First-principles data

According to ωB97M-V/SMD//B3LYP-D4, the aqueous cleavage of the Si-O bond of Si(OH)2-O in the ring Si(OH)2O(SiH2O)3 (a cluster model of SiO2) by HF with HCl (3 further explicit waters, etchant at 1 mol/L, its parts already together, associative path) (remark: this method missed its lab check; the change with temperature is unreliable) has a Gibbs energy barrier at 80 °C (largest rise from the reactants or any minimum reached first) of 65.1 kJ/mol and a log10 of the Eyring rate per bond in s⁻¹ (80 °C, 1 mol/L of preassociated etchant) of 3.2.
At the r2SCAN ΔSCF level, a Ga atom (neighbours O at 1.82, 1.83, 1.84 and 1.93 Å; nearest metal In at 3.10 Å; 2.08 Å from the defect) at an O vacancy (charge +2; the missing O was bonded to 1 In, 1 Ga and 1 Zn; nearest metals Ga at 2.1 Å, Zn at 2.1 Å, In at 2.2 Å, Ga at 3.1 Å and Ga at 3.3 Å) in In-Ga-Zn oxide (amorphous, 3:2:1 metal atomic ratio) (remark: not checked against measurements; a learned potential made the glass; without the cell's charged background, about 0.2 eV higher per unit of positive charge) shows a core-level Ga 2p binding-energy shift (relative to its element's mean in the defect-free film) of 0.54 eV.
At the rev-vdW-DF2 level, bond cleavage in N2H4* yielding NH2NH* and H* on the (110) facet of Mo after preadsorption of 2.3 C5H4Et per nm² (1.75 nm² cell) shows a N-H distance in the transition state (breaking bond) of 1.28 Å, a magnitude of the transition state's imaginary frequency (rigid slab) of 1140 cm-1, a net Bader charge on the adsorbate in the transition state of -0.28 e and a zero-point correction to the forward barrier of -0.16 eV.
According to LAK on r2SCAN geometries, a Zn atom (bonded to 4 O; 3.77 Å from the defect) at interstitial H (charge -1; as H on metal; nearest metals Zn at 1.7 Å, Zn at 1.8 Å, Zn at 1.9 Å, Ga at 3.5 Å and In at 3.5 Å) in In-Ga-Zn oxide (amorphous, 2:1:3 metal atomic ratio) (remark: such values missed their lab check; a learned potential made the glass; usually not the lowest form at this charge; includes a lasting rearrangement of the glass) has a quadrupole coupling C_Q of ⁶⁷Zn of -26.4 MHz.
According to RPBE//r2SCAN+rVV10, the etch step (*Ge)3GeH + N2O(g) → (*Ge)2GeH-O-*Ge + N2(g) (N2O inserting O into the Ge-Ge back bond) on slab of Ge(111) whose top-layer atoms are each capped with one H (1.25 nm² cell) (remark: not checked against measurements) has an adsorption energy before reaction (negative if bound) of 0.07 eV, a reaction energy (from the separated reactants to the separated products) of -1.63 eV, a reaction energy (from the separated reactants to the adsorbed products, before desorption) of -1.59 eV and a desorption energy of the gaseous product of -0.04 eV.
At the r2SCAN+rVV10 level, pristine GaAs(110) after adsorption of 8.9 HBr/nm² (1.35 nm² cell) (remark: a rebuilt layer, which a real surface needn't reach; from a provisional projection) shows a mean Br-Ga ICOHP (added Br bonded to 1 Ga) of -6.05 eV and a mean Br-Ga bond order ICOBI (added Br bonded to 1 Ga) of 0.90.
According to PBEsol on rescaled r2SCAN geometries, a free-standing 1.54 nm diameter [110] nanowire of Nb in Im-3m (48 atoms per repeat) (remark: functionals differ widely on its moments; its moments gain little, and may vanish with more k-points) has a density of states at the Fermi level of 1.36 states/(eV atom).
At the ωB97M-V//ωB97X-D3(BJ) level, the reactant complex of the gas-phase ligand exchange Hf(N(CH3)2)3Cp + AlCl3 → Hf(N(CH3)2)3Cl + AlCpCl2 (singlet) (remark: not checked against measurements) shows an enthalpy at 298 K relative to the separated reactants of -196.2 kJ/mol.
According to r²SCAN, an N dangling bond (backed by two Si) with added Cl near the interface of Si4O5N2 on Si(001) (4.5 Å into the amorphous Si4O5N2 from interface 2) (remark: one site in one model; shallow levels aren't counted; a lower structure may be missing) has a stable charge across the gap of Si of 0.00 e.
According to ωB97M-V/SMD//B3LYP-D4, H3O⁺-mediated Zn–Se bond hydrolysis in Zn(OH)(H2O)2–SeH (ZnSe cluster model) in aqueous solution (3 further explicit waters, etchant at 1 mol/L, hydrolysis) (remark: this method missed its lab check; the change with temperature is unreliable; the metal has fewer neighbors than in many solids, so may react far more easily than its film; the metal may hold too few waters; ωB97M-V's barriers on metals are below measured ones) has a Gibbs energy barrier at 80 °C (largest rise from the reactants or any minimum reached first) of 46.4 kJ/mol, a log10 of the Eyring rate per bond in s⁻¹ (80 °C, 1 mol/L of etchant) of 6.0, a Gibbs energy barrier at 160 °C (largest rise from the reactants or any minimum reached first) of 46.5 kJ/mol and a log10 of the Eyring rate per bond in s⁻¹ (160 °C, 1 mol/L of etchant) of 7.4.
At the optB88-vdW//rev-vdW-DF2 level, the reaction Rh(C2H4)2(Cp)* → Rh(cyclo[CCHCHCHCH])(C2H4)2* + H* on Rh(111) precovered with 7.6 CO per nm² (1.57 nm² cell) (remark: the same calculation in rev-vdW-DF2 missed its lab check on clean surfaces' barriers) shows an activation barrier from the adsorbed reactant of 0.89 eV and an energy of the transition state less that on the clean surface, both relative to the gas of -0.49 eV.
At the TASK level, a Si dangling bond (backed by two O and one Si) with B in place of the Si near the interface of SiO2 on Si(111) (1.4 Å into the amorphous SiO2 from interface 1) (remark: one site in one model; one charge is only metastable; includes a wider rearrangement of the stack; its depth differs with its charge; the same calculation in HSE06 missed its lab check) shows a transition level above valence band of Si (+2/0) of -1.29 eV.